DFT results

LAK on r2SCAN geometries run on gallium zinc oxide (amorphous, 5 Ga per 1 Zn), O atom (bonded to 3 Ga; 3.04 Å from the defect) at an O vacancy (charge 0; the missing O was bonded to 3 Ga; nearest metals Ga at 1.4 Å, Ga at 1.5 Å, Ga at 2.1 Å, Ga at 3.2 Å and Ga at 3.3 Å) (remark: such values missed their lab check; a learned potential made the glass) finished: ¹⁷O quadrupolar coupling constant C_Q = 5.42 MHz
ωB97M-V//PBE0-D3(BJ) run on gas-phase reaction SeEt2 → SeEt + Et finished: bond dissociation enthalpy, ΔH_298 = 261.9 kJ mol⁻¹, reaction Gibbs free energy at 298 K and 1 bar = 204 kJ mol⁻¹, reaction Gibbs free energy at 500 K and 1 bar = 164 kJ mol⁻¹, reaction Gibbs free energy at 700 K and 1 bar = 125 kJ mol⁻¹
harmonic transition-state theory on rev-vdW-DF2 run on the reaction SiH3N(CH3)2* → SiH2N(CH3)2* + H* on Si/Ti-terminated C54-TiSi2(131) (axes a < b < c) (remark: this method missed its lab check on barriers) finished: log₁₀ of the forward rate constant kf (s⁻¹) at 200 °C = 13.0, log₁₀ of the forward rate constant kf (s⁻¹) at 300 °C = 13.1, log₁₀ of the forward rate constant kf (s⁻¹) at 400 °C = 13.1, lg(k_rev/s⁻¹) at 300 °C, site-normalised, unit coverages = 7.3, log10 of the probability of reaction per surface impingement from the gas at 300 °C = 0.0
transition-state theory on r2SCAN-D4//PBE0-D3(BJ) run on gas-phase reaction Mo(NEt2)5 → Mo(NHEt)(NEt2)4 + C2H4 (remark: not checked against measurements) finished: common logarithm of the unimolecular rate coefficient in the high-pressure limit (s⁻¹), 200 °C = -14.5, common logarithm of the unimolecular rate coefficient in the high-pressure limit (s⁻¹), 300 °C = -9.6, common logarithm of the unimolecular rate coefficient in the high-pressure limit (s⁻¹), 400 °C = -6.1
r2SCAN+rVV10 run on CoCp2 adsorbed on bare NiAl(110), coverage 1.08 per nm², intact finished: net QTAIM charge of the adsorbate = 0.40 e, adsorbate-induced work-function shift, Δφ = -2.30 eV, modulus of the adsorbate's Hirshfeld-projected spin magnetic moment = 0.42 μB
HSE06 on r2SCAN geometries run on amorphous mixed oxide of indium, gallium and zinc in the atomic proportions 1:3:6, O atom (bonded to 1 In, 1 Ga and 1 Zn; 2.72 Å from the defect) at an O vacancy holding two H (charge 0; as two H on metals; the missing O was bonded to 1 In, 1 Ga and 1 Zn; nearest metals Ga at 2.2 Å, Zn at 2.2 Å, In at 2.3 Å, Zn at 3.3 Å and Zn at 3.5 Å) (remark: such values missed their lab check; a learned potential made the glass) finished: ¹⁷O quadrupolar coupling constant C_Q = 4.22 MHz
transition-state theory with Eckart tunneling on PW6B95-D3(BJ)//ωB97X-D3(BJ) run on gas-phase reaction CH3C(O)OH + cyclo[CH2SiH2CH2SiH2] → CH3SiH2CH2SiH2OC(CH3)O, second reactant: a molecular model of a carbosilane ring of two Si; surface modeled: a low-k organosilicate (remark: not checked against measurements) finished: log10 of the bimolecular rate constant in cm³/(molecule·s) at 100 °C (high-pressure limit) = -28.7, log10 of the bimolecular rate constant in cm³/(molecule·s) at 200 °C (high-pressure limit) = -26.0, log10 of the bimolecular rate constant in cm³/(molecule·s) at 300 °C (high-pressure limit) = -24.1, log10 of the bimolecular rate constant in cm³/(molecule·s) at 400 °C (high-pressure limit) = -22.7
DD-r2SCAN run on zinc-blende ZnS, vacancy–hydrogen complex (V_Zn–H_i), in its lowest form at each charge (remark: not checked against measurements) finished: minimum principal component of the elastic dipole tensor, charge state -1, Fermi level at the valence band maximum (positive for expansion) = -3.7 eV, middle eigenvalue of the elastic dipole tensor, charge state -1, EF at the valence band maximum (positive for lattice expansion) = -1.6 eV, elastic dipole tensor, max. principal value (q = -1, EF at VBM, > 0 for expansion) = -1.6 eV
detailed balance with unit sticking on optB88-vdW//rev-vdW-DF2 run on cyclo[C(CH2CH3)CH2CH2CHCHCH] adsorbed on Ru(10-11) (remark: the same calculation in rev-vdW-DF2 missed its lab check on binding energies) finished: log10(kd/s⁻¹) for desorption at 200 °C = -10.2, log10(kd/s⁻¹) for desorption at 300 °C = -5.2, log10(kd/s⁻¹) for desorption at 400 °C = -1.7
r2SCAN-D4//ωB97X-D3(BJ) run on electron-induced dipolar dissociation of gaseous GeOF into O⁻ and GeF⁺ (remark: not checked against measurements) finished: thermochemical reaction threshold ΔE(0 K) = 10.42 eV
r2SCAN+rVV10 run on a 3-layer stack of WSe2 in AbA BcB AbA stacking, sites lettered from the bottom, anions in capitals, doped by two symmetric gates, carriers at 300 K, atoms held fixed, steps are vacuum above minus below, each extrapolated to the plane midway between the outermost atoms (remark: this method missed its lab check) finished: electrostatic potential difference across the stack at a hole concentration of 3×10¹³ cm⁻² = 0.0 mV, electrostatic potential difference across the stack at a hole concentration of 1×10¹³ cm⁻² = 0.0 mV, electrostatic potential difference across the stack at a hole concentration of 0.3×10¹³ cm⁻² = 0.0 mV, Δφ at zero carrier concentration = 0.0 mV, electrostatic potential jump at a sheet electron density of 0.3×10¹³ cm⁻² = 0.0 mV, electrostatic potential jump at a sheet electron density of 1×10¹³ cm⁻² = 0.0 mV
DFT-r2SCAN run on monoclinic hafnium oxide (space group P2_1/c), copper replacing hafnium (Cu_Hf), net spin 2 μB at charge -1 and 1 μB at charge -2, in a metastable form at charge -2 (remark: the spin is unsure; from an extrapolated curve; such barriers missed their lab check, and real ones can be far lower) finished: classical barrier for electron capture at charge state -1 (configuration-coordinate diagram) = 1.44 eV
DFT-r2SCAN run on amorphous mixed oxide of indium, gallium and zinc in the atomic proportions 3:1:2, O atom (bonded to 2 In and 2 Zn; 3.21 Å from the defect) at an O vacancy (charge +2; the missing O was bonded to 3 In and 1 Zn; nearest metals In at 2.4 Å, In at 2.4 Å, In at 2.4 Å, Zn at 2.9 Å and In at 3.2 Å) (remark: such values missed their lab check; a learned potential made the glass) finished: ¹⁷O quadrupolar coupling constant C_Q = -2.20 MHz, quadrupolar asymmetry parameter ηQ = 0.85
HSE06 (partly with r2SCAN force constants) + T-matrix and Boltzmann transport run on baddeleyite (zirconia), boron replacing zirconium (B_Zr), charge -1, B relaxed off the site, like an interstitial beside a vacancy, no free-carrier scattering, 1e20 defects/cm³, averaged over directions (remark: the same calculation in r2SCAN missed its lab check on dopants that give free carriers; the defect's scattering is probably a little low; the host's anharmonic force constants fit less well than usual) finished: phonon thermal conductivity at 300 K with mean free paths limited to 20 nm by boundary scattering = 4.31 W/mK, phonon thermal conductivity at 300 K with mean free paths limited to 100 nm by boundary scattering = 6.08 W/mK, phonon thermal conductivity at 300 K with mean free paths limited to 1000 nm by boundary scattering = 8.01 W/mK
LAK + Landauer transport run on Al at the Σ = 9 (114)[1-10] symmetric tilt grain boundary in fcc Cu, substituting for Cu, 0.92 solute atoms per nm² (remark: the same calculation in r2SCAN missed its lab check on pure metals' clean boundaries; a lower structure may exist; may not be converged) finished: ΔRA relative to the clean boundary = 0.015 fΩ m², specific resistance = 0.137 fΩ m², mean electron reflection probability = 13.4 %, ballistic Landauer conductance per unit area = 0.9780 ×10¹⁵ S/m²
binary-encounter-Bethe (BEB) theory on Hartree-Fock orbitals with an ωB97M-V threshold run on gaseous GaH(NH2)2, name: diamidohydridogallium (remark: not checked against measurements) finished: electron-impact ionisation rate coefficient for Maxwellian electrons at kT = 2 eV = 2.6e-16 m³/s, electron-impact ionisation rate coefficient for Maxwellian electrons at kT = 3 eV = 1.9e-15 m³/s, electron-impact ionisation rate coefficient for Maxwellian electrons at kT = 5 eV = 1.2e-14 m³/s, electron-impact ionisation rate coefficient for Maxwellian electrons at kT = 10 eV = 5.9e-14 m³/s
DFT-r2SCAN run on N on O's site in amorphous In-Ga-Zn oxide (In:Ga:Zn = 3:2:1), at an O site originally bonded to Ga at 1.87 Å, Zn at 2.04 Å, Zn at 2.09 Å, In at 2.10 Å (remark: a learned potential made the glass; not checked against measurements, and a related check on crystals missed; a single hole may be bound too weakly; one site in one model) finished: (0/-) charge transition level below the CBM = 0.78 eV, acceptor ionization energy (0/-) = 0.63 eV
scalar-relativistic r2SCAN run on isolated neutral Mo–Ba atom pair, lowest electronic state found finished: HOMO eigenvalue at an interatomic distance of 0.35 Å = -2.57 eV, HOMO eigenvalue at an interatomic distance of 0.4 Å = -3.28 eV, HOMO eigenvalue at an interatomic distance of 0.45 Å = -3.40 eV, HOMO eigenvalue at an interatomic distance of 0.5 Å = -4.78 eV, HOMO eigenvalue at an interatomic distance of 0.6 Å = -3.86 eV, HOMO eigenvalue at an interatomic distance of 0.7 Å = -3.52 eV
detailed balance with unit sticking on optB88-vdW//rev-vdW-DF2 run on ScBr3 adsorbed on Al/Sc-terminated Al3Sc(111) (remark: the same calculation in rev-vdW-DF2 missed its lab check on binding energies) finished: log10(kd/s⁻¹) for desorption at 200 °C = -16.6, log10(kd/s⁻¹) for desorption at 300 °C = -10.6, log10(kd/s⁻¹) for desorption at 400 °C = -6.5
ωB97X-D3(BJ) run on gaseous BCl2(NHMe), name: dichloro(methylamino)borane finished: ZPE = 1.711 eV
r2SCAN with HSE06 band edges run on ScAl7N8 (space group Cm), phosphorus replacing aluminum (P_Al), an ordered alloy, on the 2a site with 4 N neighbours at a mean 1.91 Å (remark: a charge may not be stable; an unsure finite-size correction; the host's gap may be too narrow) finished: (2-/4-) charge transition level above the VBM = 5.23 eV, (2-/4-) charge transition level below the CBM = 0.11 eV
r2SCAN+rVV10 run on anatase TiO2 with 1 Ce for Ti in 16 formula units, stress-free, space group C2 (remark: not checked against measurements) finished: average Ti–ligand bond length = 1.948 Å, shortest Ti bond length = 1.846 Å, effective coordination number (ECN) of titanium = 5.9, largest deviation of Ti from its ideal lattice site = 0.18 Å, average Ce–ligand bond length = 2.164 Å, shortest Ce bond length = 2.135 Å
harmonic transition-state theory on rev-vdW-DF2 run on the reaction AlH3F* → AlH3* + F* on Al/Ir-terminated IrAl(110) (remark: this method missed its lab check on barriers) finished: log₁₀ of the forward rate constant kf (s⁻¹) at 200 °C = -0.4, log₁₀ of the forward rate constant kf (s⁻¹) at 300 °C = 2.0, log₁₀ of the forward rate constant kf (s⁻¹) at 400 °C = 3.7
DFT-r2SCAN run on C (carbon) (space group Fd-3m), nitrogen–hydrogen complex (N_C–H_i), charge 0, C3v symmetry, atom: the defect's H, with 1 C and 1 N as neighbours finished: on-site IFC along the stiffest principal axis (rest of the lattice fixed) = 39.6 eV/Å², on-site IFC (intermediate axis, other atoms fixed) = 6.70 eV/Å², on-site IFC (softest axis, other atoms fixed) = 6.67 eV/Å², harmonic zero-point energy difference (H minus D) = 106 meV